When one Cl atom captured by the B monovacancy in TiB2 (titanium diboride) (P6/mmm) is calculated with r²SCAN+rVV10 on rescaled r²SCAN geometries (remark: not checked against measurements), the log₁₀(N_vac/N_host) for a trapped Cl fraction of 0.5 at T = 100 °C is -88.4, the log₁₀(N_vac/N_host) for a trapped Cl fraction of 0.5 at T = 400 °C is -49.3 and the log₁₀(N_vac/N_host) for a trapped Cl fraction of 0.5 at T = 800 °C is -31.1.

When an O atom (bonded to 2 In and 2 Zn; 2.83 Å from the defect) (the lower in coupling of 2 such) at an O vacancy holding one H (charge -1; as H on metal; the missing O was bonded to 1 In and 3 Zn; nearest metals Zn at 1.9 Å, Zn at 2.1 Å, In at 2.3 Å, Zn at 2.4 Å and Zn at 2.8 Å) in a-InZnO (In:Zn = 1:2) is calculated with HSE06 on r²SCAN geometries (remark: such values missed their lab check; a learned potential made the glass; it may ionize in a larger cell; metals trap two of the electrons, and in HSE06 such forms are almost never as stable as charge +1), the ¹⁷O quadrupolar coupling constant C_Q is -1.73 MHz.

We ran r²SCAN on an O atom (bonded to 2 In, 1 Ga and 1 Zn; 3.17 Å from the defect) at an O vacancy (charge 0; the missing O was bonded to 4 In; nearest metals In at 1.8 Å, In at 1.9 Å, In at 2.3 Å, In at 2.8 Å and Zn at 3.8 Å) in amorphous In-Ga-Zn oxide (In:Ga:Zn = 3:1:1) (remark: such values missed their lab check; a learned potential made the glass; the structure isn't a minimum in HSE06; includes a lasting rearrangement of the glass) and found that its ¹⁷O quadrupolar coupling constant C_Q is 1.54 MHz and its quadrupolar asymmetry parameter η_Q is 0.64.

We ran r²SCAN + T-matrix and Boltzmann transport on Co_{Al} in AlSb (aluminium antimonide) (F-43m) (q = -1, 3 unpaired spins, without phonon-carrier scattering) (remark: this method missed its lab check on dopants that give free carriers; the defect's scattering is probably a little low; leaves out scattering by the defect's spin or reorientation) and found that its defect density threshold for 10% suppression of κ_ph at T = 300 K is 2.3e+19 per cm³ and its defect density threshold for 50% suppression of κ_ph at T = 300 K is 3e+20 per cm³.

When a C atom (in C11H19O2Ti; bonded to 3 C and Ti; one of 5 alike) of the adsorbed product of the step O-Ti(C5Me5)(OMe)2* + H2O → O-Ti(C5Me5)(OH)(OMe)* + MeOH (earlier: Ti(C5Me5)(OMe)3 binds at O-H and loses OMe as MeOH) on hydroxylated anatase TiO2(001), with 4.7 terminal OH per nm² (coverage 0.78 per nm²) is calculated with PBEsol ΔSCF on r²SCAN+rVV10 geometries (remark: not checked against measurements; the real surface's full reconstruction is left out; the product may have lower forms), the core-level C 1s binding-energy shift (relative to C bonded to 3 C and Ti in gaseous Ti(C5Me5)(OMe)3) is 0.71 eV.

When substitutional Tc on the Ga site in monoclinic gallium(III) oxide (charge +3, spin 1/2, on the Ga site with 4 O at a mean 1.84 Å, about Cs symmetry, nucleus: O with 1 Tc at 1.75 Å and 1 Ga at 2.18 Å, 1.75 Å from the atom with the most spin) is calculated with PBEsol on HSE06 geometries, the isotropic hyperfine parameter a for ¹⁷O is -1.65 MHz, the uniaxial hyperfine constant b of the oxygen-17 nucleus (A∥ = a + 2b) is -11.0 MHz, the ¹⁷O NQCC is 2.79 MHz and the integrated spin magnetization in the atom's Voronoi volume is 0.056 electrons.

We ran r²SCAN on HSE06 geometries on V_{Ga}–B_{Ga} in zinc-blende gallium(III) arsenide (F-43m) (q = -2, S = 1/2, approximate Cs symmetry) and found that its net spin magnetization summed over all As sites is 0.88 electrons, its net spin magnetization summed over all B sites is 0.01 electrons and its net spin magnetization summed over all Ga sites is 0.12 electrons.

We ran DD-PBE0 on HSE06 geometries on interstitial Mo in 4H-SiC (P63mc) (4H polytype, charge +2, spin 1, about Cs symmetry, nucleus: Mo with 6 C at 2.13 to 2.30 Å and 6 Si at 2.20 to 2.57 Å, part of the defect and with the most spin) (remark: the ground state is unsure) and found that its integrated spin magnetization in the atom's Voronoi volume is 1.036 electrons.

We ran r²SCAN on O on N's site next to S on N's site in BN (F-43m) (in its lowest form at each charge) (remark: the pair may not be bound; not checked against measurements) and found that its (0/2+) transition level above the valence band is 3.78 eV, its pressure coefficient of the (+2/0) charge transition level with respect to the valence band edge is 9 meV/GPa and its ∂(E_CBM − ε(+2/0))/∂P is -5 meV/GPa.

When an O atom (bonded to 2 Ga and 1 Zn; 2.89 Å from the defect) at an O vacancy (charge +2; the missing O was bonded to 3 Ga; nearest metals Ga at 2.1 Å, Ga at 2.1 Å, Ga at 2.6 Å, Ga at 2.8 Å and Zn at 2.9 Å) in a-GaZnO (Ga:Zn = 2:1) is calculated with r²SCAN (remark: not checked against measurements; a learned potential made the glass; without the cell's charged background, about 0.2 eV higher per unit of positive charge; with the core hole its sign may differ), the initial-state O 1s core-level binding energy shift relative to the O average in the defect-free film is -0.24 eV and the defect-induced initial-state shift in the O 1s binding energy of the same atom is 0.06 eV.

We ran rev-vdW-DF2 on r²SCAN+rVV10 geometries on the reaction Si-O + HCl → Si-Cl + H-O of one molecule with one Si-O bond in amorphous Hf2Si2O5N2 network (attack at the Si of one SiO3N1 unit, 1.61 Å bond picked for low saddle-point energy, leaving O shared by 2 Si with a bridging angle of 176°) (remark: the same calculation in r2SCAN+rVV10 missed its lab check on reaction energies; a learned potential made the glass; the search is unsure in glasses with a metal; the attacked bond doesn't fully break) and found that its Δ_rE relative to the infinitely separated molecule and glass, negative if exoergic is 0.35 eV.

We ran optB88-vdW on rev-vdW-DF2 geometries on an ordered monolayer of the phosphonic acid C12H27O3P (R-PO(OH)2 → RPO3H* + ½ H2, R = dodecyl) on bare Rh(111) (remark: this kind of calculation missed its lab check) and found that its grafting density σ with minimum energy per molecule (σ = 3.22, 4.02 or 4.6) is 4.60 molecules/nm².

We ran binary-encounter-Bethe (BEB) theory on G0W0 levels//ωB97X-D3(BJ) on gaseous InCl2(hmds) (name: (bis(trimethylsilyl)amido)dichloroindium) (remark: not checked against measurements) and found that its total ionisation cross section σ_ion for 70 eV electrons is 38.2 Å², its total ionisation cross section σ_ion for 100 eV electrons is 36.9 Å², its total ionisation cross section σ_ion for 200 eV electrons is 28.9 Å², its total ionisation cross section σ_ion for 500 eV electrons is 16.8 Å² and its total ionisation cross section σ_ion for 1000 eV electrons is 10.2 Å².

When the Si-O bond cleavage of cluster Si(OSiH3)2(OH)-OH (modelling SiO2) by aqueous OH⁻ (3 additional explicit H₂O, etchant at 1 mol L⁻¹, associative reaction path) is calculated with ωB97M-V/SMD//B3LYP-D4 (remark: this method missed its lab check), the ΔG of the reactant complex vs. separated reactants (25 °C) is -14.3 kJ mol⁻¹, the activation free energy ΔG‡ from the isolated reactants to TS1 at 25 °C (H transfer with formation of the Si-O bond) is 41.7 kJ mol⁻¹, the ΔG(separated reactants → intermediate adduct) at 25 °C is 6.1 kJ mol⁻¹, the free-energy change from the separated reactants to the second transition state (Si–O bond scission accompanied by hydrogen transfer) at 25 °C is 39.4 kJ mol⁻¹ and the G_rel of the product complex (25 °C, reference: infinitely separated reactants) is -11.5 kJ mol⁻¹.

We ran PBEsol on lateral P transport along the coincidence interface of the (111) face of Rh with the Si-terminated (111) face of 3C-SiC (commensurate 4:3 interface supercell, rotated 30°, SiC strained 0.7%/0.7%) (remark: the same calculation in r2SCAN missed its lab check; an idealized interface) and found that its E(substitutional P) − E(most stable P state there) is 0.00 eV, its energy of the P–vacancy complex on Rh sites above the most stable P configuration there is 1.15 eV and its energy of interstitial or interstitialcy P above the most favourable P configuration there is 1.00 eV.

We ran rev-vdW-DF2 on the band of the symmetric C-H stretch of CH3 bonded to C (2 modes per cell) at the reacting site after the step O-H* + GaEt3 → O-GaEt2* + C2H6 on hydroxylated m-HfO2(-111) (2.3 terminal OH and 2.3 μ-OH per nm²) (1.3 nm² supercell) (remark: the product may have lower forms) and found that its average bond length for the stretching mode is 1.106 Å.